First-principles data

Ga2Al3PSb4 in R3m, rhombohedral by PBEsol+D3(BJ) → E_f -0.09 eV atom⁻¹
Rb2NaBeF6 in Fm-3m, cubic by r2SCAN meta-GGA → E_f -2.76 eV atom⁻¹
BeZn5S4Te2 in Cm, monoclinic by DFT (PBEsol) → E_f -0.63 eV atom⁻¹
ScIrNiIn in F-43m, cubic by TPSS → E_f -0.53 eV atom⁻¹
MgAu5Al in P4/mmm, tetragonal by r2SCAN meta-GGA → E_f -0.37 eV atom⁻¹
CuInAlGa3O8 in R3m, rhombohedral by BEEF-vdW (remark: doubtful: it includes the strain energy of another functional's geometry) → E_f -1.81 eV atom⁻¹
NaGeO6I in P312, trigonal by DFT (PBEsol) → E_f -1.20 eV atom⁻¹
Na3TaSe4 in I-42m, tetragonal by SevenNet-0 (machine-learned potential) → E_f -0.95 eV atom⁻¹
ZrMo3CN3 in P3m1, trigonal by rev-vdW-DF2 (remark: doubtful: it includes the strain energy of another functional's geometry) → E_f -0.69 eV atom⁻¹
LuAlSi2 in P-3m1, trigonal by DFT-LDA (remark: doubtful: it includes the strain energy of another functional's geometry) → E_f -0.41 eV atom⁻¹
KNa2Au3C6 in C2/m, monoclinic by PET-OMAD-S (machine-learned potential) → E_f 0.32 eV atom⁻¹
V2PdN in R-3m, rhombohedral by TM → E_f -0.73 eV atom⁻¹
CuCNO in P6_3mc, hexagonal by DFT (PBEsol) → E_f -0.12 eV atom⁻¹
MgSc2GeN4 in I-42m, tetragonal by PET-OMat-S+D3(BJ) (machine-learned potential) → E_f -1.19 eV atom⁻¹
Ge3Si2 in R-3m, rhombohedral by HSE06 hybrid DFT → E_f 0.02 eV atom⁻¹
TiMoN in P4/mmm, tetragonal by DFT-LDA → E_f -1.17 eV atom⁻¹
Sr4SbTe2Cl in I4/mmm, tetragonal by PET-MAD-S 1.6 (machine-learned potential) → E_f -1.96 eV atom⁻¹
Lu6AlGaN2 in Fm-3m, cubic by PET-OMat-S (machine-learned potential) → E_f -1.00 eV atom⁻¹
Mg6CdO7 in R-3m by DFT (PBEsol) → E_f -2.55 eV atom⁻¹
TiZr2S3Se3 in P3m1, trigonal by HSE06+D3(BJ) → E_f -1.59 eV atom⁻¹
Cd2HgZnSe3S in Pmm2, orthorhombic by optB88-vdW (remark: doubtful: it includes the strain energy of another functional's geometry) → E_f -0.52 eV atom⁻¹
YAlSi in P4/nmm, tetragonal by DFT (PBEsol) → E_f -0.58 eV atom⁻¹
In4GaAsBi4 in R3m, rhombohedral by BEEF-vdW (remark: doubtful: it includes the strain energy of another functional's geometry) → E_f 0.02 eV atom⁻¹
MgHgSe2 in R3m, rhombohedral by optB88-vdW (remark: doubtful: it includes the strain energy of another functional's geometry) → E_f -0.72 eV atom⁻¹
BeCd2Zn5Se8 in R3m by OFR2 (remark: doubtful: it includes the strain energy of another functional's geometry) → E_f -0.70 eV atom⁻¹
SrNiGe2 in R-3m, rhombohedral by r2SCAN meta-GGA → E_f -0.54 eV atom⁻¹
La5YCl6 in Cm, monoclinic by SevenNet-l3i5 (machine-learned potential) (remark: doubtful: it includes the strain energy of another functional's geometry) → E_f -1.49 eV atom⁻¹
Cu2NiSiSe4 in Fmm2 by r2SCAN meta-GGA (remark: doubtful: it includes the strain energy of another functional's geometry) → E_f -0.33 eV atom⁻¹
MgSnPAs in R3m, rhombohedral by r2SCAN meta-GGA → E_f -0.38 eV atom⁻¹
Ag4Si in Im-3m by DFT (PBEsol) → E_f 0.19 eV atom⁻¹
Lu3S4 in C2/m, monoclinic by r²SCAN+SOC (remark: doubtful: it includes the strain energy of another functional's geometry) → E_f -2.32 eV atom⁻¹
Hg2Zn3S4Se in R3m, rhombohedral by DFT (PBEsol) → E_f -0.52 eV atom⁻¹